First-principles data

Within r²SCAN+rVV10, P63/mmc Mg(10-10) on Fdd2 Y3Ge5(010) is found to have an interfacial work of separation of 1.45 J/m2, a minimum interfacial distance of 2.57 Å and a work function of Mg minus that of Y3Ge5 of 0.0460 eV.
Within r²SCAN+rVV10, the Ti(0001)/1L-MoTe2 contact is found to have an unrelaxed work of adhesion of 1.69 J/m2, a vertical distance between the monolayer and the surface of 2.53 Å, a contact work function of 4.60 eV and a vacuum level shift on adding the 2D layer of -0.323 eV.
amorphous SiO2/HfO2 with a mixed-oxide dipole layer (75% Ce, 25% Zr) was studied in DFT-r2SCAN (remark: a learned potential made the glass), where its V_t shift equals -0.369 V, its thickness gain equals 2.93 Å and its energy per cation relative to the crystalline oxide equals 0.478 eV.
orthorhombic Cu3Al(100) on a cubic Au(111) substrate was studied in r²SCAN+rVV10, where its interfacial work of separation equals 2.70 J/m2, its minimum interfacial distance equals 2.52 Å and its work function of Cu3Al minus that of Au equals -0.345 eV.
the junction between AlSb0.25As0.75 and AlAs on AlAs0.875Sb0.125(110) was studied in HSE06 + SOC, where its conduction band offset (AlAs relative to AlSb0.25As0.75) equals 0.0387 eV, its valence band offset (AlSb0.25As0.75 relative to AlAs) equals 0.416 eV, its calculated E_g(AlSb0.25As0.75) equals 1.49 eV and its calculated E_g(AlAs) equals 1.95 eV.
Within r²SCAN+rVV10, cubic LaCd(110) on a cubic CdTe(110) substrate is found to have a minimum interfacial distance of 2.89 Å and an interface dipole potential step ΔV of -0.923 eV.
cubic CoSi2(111) on a tetragonal Bi2O2Se(101) substrate was studied in r²SCAN+rVV10, where its minimum interfacial distance equals 1.67 Å and its interface dipole potential step ΔV equals 1.60 eV.
Within r²SCAN+rVV10, HfNCl on GeSe is found to have an adhesion energy of 14.6 meV Å⁻², a vertical distance between the layers of 3.37 Å and a potential step due to the interface dipole of -0.110 eV.
Within r²SCAN+rVV10 with HSE06 band edges, hexagonal Mg(10-10) on trigonal Mg3Nb6O11(0001) (remark: this method failed a lab check: a barrier's change between two metals on one substrate) is found to have a Φ_Bn of 0.268 eV and a Φ_Bp of 0.914 eV.
hexagonal MoS2(0001) on a cubic Ar(111) substrate was studied in r²SCAN+rVV10, where its interfacial work of separation equals 0.143 J/m2, its minimum interfacial distance equals 3.76 Å and its interface dipole potential step ΔV equals 0.0638 eV.
Within r²SCAN+rVV10 with HSE06 band edges, trigonal TiS2(0001) covered by trigonal InSiTe3(0001) is found to have a valence band offset (InSiTe3 relative to TiS2) of 0.0329 eV and a conduction band offset (InSiTe3 relative to TiS2) of 0.292 eV.
the β-YF3-structured YF3(111)/Ag(001) interface was studied in r²SCAN+rVV10 (remark: this method failed a lab check: a work of adhesion's change between two substrates), where its interfacial work of separation equals 0.480 J/m2, its W_ad (capped at 2γ_metal) equals 0.475 J/m2 and its contact angle equals 129 deg.
Within r²SCAN+rVV10, cubic Na(110) on a rhombohedral RbDyO2(0001) substrate (remark: this method failed a lab check: work of separation) is found to have an interfacial work of separation of 0.117 J/m2.
the rhombohedral oxyfluoride-structured YOF(0001)/Pt(001) interface was studied in r²SCAN+rVV10 (remark: this method failed a lab check: a work of adhesion's change between two substrates), where its interfacial work of separation equals 0.550 J/m2, its W_ad (capped at 2γ_metal) equals 0.550 J/m2 and its contact angle equals 141 deg.
Within r²SCAN+rVV10, P63/mmc Tc(10-10) on Fm-3m CsH(100) is found to have a minimum interfacial distance of 1.82 Å and an interface dipole potential step ΔV of 3.94 eV.
Within DFT-r2SCAN, InGaN2 in I-42d is found to have a mass density of 6.62 g cm⁻³, a signed distance to the hull of all other phases (positive above) of 33 meV atom⁻¹ and an atomization energy per atom of 4.05 eV/atom.
Within r²SCAN+rVV10, cubic TbAs(100) on a cubic LaN(100) substrate is found to have a minimum interfacial distance of 2.35 Å and an interface dipole potential step ΔV of 1.35 eV.
Within r²SCAN+rVV10 with HSE06 band edges, P63mc InN(0001)A on R-3m Sb2Te3(0001) is found to have a valence band offset (InN relative to Sb2Te3) of -1.36 eV and a conduction band offset (InN relative to Sb2Te3) of -0.891 eV.
Within HSE06 + SOC, Al0.625Ga0.375N/AlN on AlN(0001) is found to have a conduction band offset (AlN relative to Al0.625Ga0.375N) of 0.644 eV, a calculated E_g(Al0.625Ga0.375N) of 4.69 eV and a calculated E_g(AlN) of 5.64 eV.
Within r²SCAN+rVV10, orthorhombic PbZrO3(100) on an orthorhombic In4Se3(010) substrate is found to have an interfacial work of separation of 0.610 J/m2, a minimum interfacial distance of 2.16 Å and an interface dipole potential step ΔV of -1.97 eV.
Within DFT-r2SCAN, Ti8C5 in R-3m is found to have a K_0 of 180 GPa.
cubic CoAl(100) on a cubic TaC(100) substrate was studied in r²SCAN+rVV10, where its interfacial work of separation equals 4.23 J/m2, its minimum interfacial distance equals 1.89 Å and its work function of CoAl minus that of TaC equals 0.637 eV.
tetragonal CuInS2(110) covered by monoclinic LaTaO4(100) was studied in r²SCAN+rVV10 with HSE06 band edges, where its valence band offset (LaTaO4 relative to CuInS2) equals -2.84 eV and its conduction band offset (LaTaO4 relative to CuInS2) equals 0.968 eV.
Within r²SCAN+rVV10 with HSE06 band edges, Cmcm Gd3NbO7(010) on Fm-3m PbTe(100) (remark: 4f levels left out) is found to have a valence band offset (Gd3NbO7 relative to PbTe) of -1.81 eV and a conduction band offset (Gd3NbO7 relative to PbTe) of 2.06 eV.